Computed values

Task: estimate the r²SCAN result for Cu2FeSnS4 (space group I-42m).
Answer: density ρ 4.53 g/cm³, signed distance to the hull of all other phases (positive above) 21 meV atom⁻¹ and crystal binding energy relative to isolated atoms 3.92 eV atom⁻¹
In experiments on it, the density is 4.4 g/cm³ (stannite, mineral specific gravity).

Q: What does r²SCAN give for the monoclinic Sr2EuSbO6(0 0 1) surface (space group P21/c)?
A: The surface energy γ is 1.1 J/m².

Q: What does Boltzmann equation in the hybrid HSE06, with As's mass set to 121.8 give for CuPt-ordered GaAlAs2 (space group R3m) (temperature: 300, mass of: As, mass: 121.8)?
A: The orientationally averaged κ_ph at T = 300 K from the BTE with HSE06 force constants and an artificial mass for one element is 52.30 W m⁻¹ K⁻¹, the maximum directional κ_lat at T = 300 K from the phonon BTE with HSE06 force constants and an artificial mass for one element is 54.16 W m⁻¹ K⁻¹, the lowest directional κ_L at 300 K from the HSE06 phonon Boltzmann transport equation with one element's mass modified is 48.58 W m⁻¹ K⁻¹, the phonon thermal conductivity anisotropy (highest/lowest direction) at 300 K from the Boltzmann equation in HSE06, with mass substitution on one element is 1.11, the mean lattice thermal conductivity κ_l at 300 K from HSE06 Boltzmann transport, with all elements monoisotopic and one assigned a different mass is 52.73 W m⁻¹ K⁻¹ and the HSE06-BTE average phonon linewidth normalized by frequency at 300 K with mass substitution on one element is 0.31 %.

Task: estimate the HSE06 result for PbZr2O2 (space group I4/mmm).
Answer: density ρ 8.68 g/cm³ and signed distance to the hull of all other phases (positive above) 140 meV atom⁻¹